First-principles data

Task: estimate the r²SCAN result for an O atom (bonded to 3 In and 1 Zn; 3.72 Å from the defect) at interstitial H (charge -1; as a hydroxyl; nearest metals Ga at 2.3 Å, Zn at 2.6 Å, In at 2.8 Å, In at 2.8 Å and Zn at 2.9 Å) in low-density a-InGaZnO$_{4}$ (ρ = 5.53 g/cm³) (remark: not checked against measurements; a learned potential made the glass; it may ionize in a larger cell; metals trap two of the electrons, and in HSE06 such forms are almost never as stable as charge +1; includes a lasting rearrangement of the glass; without the cell's charged background, about 0.2 eV higher per unit of positive charge; with the core hole its sign may differ).
Answer: O 1s binding energy shift in the initial-state approximation, relative to the O mean in the pristine film 0.09 eV and ΔE$_{B}$(O 1s, initial state) with respect to the same site in the defect-free cell 0.04 eV

Task: estimate the r²SCAN result for an O atom (bonded to 2 Ga and 1 Zn; 3.25 Å from the defect) at interstitial H (charge +1; as a hydroxyl; nearest metals In at 2.6 Å, In at 2.6 Å, In at 3.0 Å, Ga at 3.2 Å and In at 3.8 Å) in amorphous In-Ga-Zn oxide (In:Ga:Zn = 3:1:1) (remark: not checked against measurements; a learned potential made the glass; without the cell's charged background, about 0.2 eV higher per unit of positive charge; with the core hole its sign may differ).
Answer: O 1s binding energy shift in the initial-state approximation, relative to the O mean in the pristine film 0.24 eV and ΔE$_{B}$(O 1s, initial state) with respect to the same site in the defect-free cell -0.05 eV

Task: estimate the r²SCAN result for an O atom (bonded to 2 In, 1 Ga and 1 Zn; 2.86 Å from the defect) at an O vacancy holding two H (charge +2; as one H on metal and a hydroxyl; the missing O was bonded to 1 In, 1 Ga and 2 Zn; nearest metals Ga at 1.8 Å, Zn at 2.1 Å, In at 2.5 Å, Zn at 2.9 Å and Zn at 3.5 Å) in amorphous In-Ga-Zn oxide (In:Ga:Zn = 4:2:3) (remark: not checked against measurements; a learned potential made the glass; without the cell's charged background, about 0.2 eV higher per unit of positive charge; with the core hole its sign may differ).
Answer: O 1s binding energy shift in the initial-state approximation, relative to the O mean in the pristine film 0.34 eV and ΔE$_{B}$(O 1s, initial state) with respect to the same site in the defect-free cell 0.15 eV

Task: estimate the r²SCAN result for an O atom (bonded to 2 In and 2 Zn; 3.21 Å from the defect) at interstitial H (charge +1; as a hydroxyl; nearest metals Zn at 2.5 Å, In at 2.7 Å, Ga at 2.8 Å, Ga at 3.0 Å and In at 3.1 Å) in amorphous indium gallium zinc oxide with an atomic ratio of In:Ga:Zn = 3:1:2 (remark: not checked against measurements; a learned potential made the glass; the structure isn't a minimum in HSE06; without the cell's charged background, about 0.2 eV higher per unit of positive charge; with the core hole its sign may differ).
Answer: O 1s binding energy shift in the initial-state approximation, relative to the O mean in the pristine film 0.21 eV and ΔE$_{B}$(O 1s, initial state) with respect to the same site in the defect-free cell 0.08 eV